{"formula": "Ga2AsSb", "case": "(11-20)-oriented slab, film thickness ~8 Å, {110}-oriented with respect to the parent cubic axes, N in place of the outermost As", "xc": "PBEsol+D3(BJ)", "calculated VBM–CBM gap [eV]": 0.32}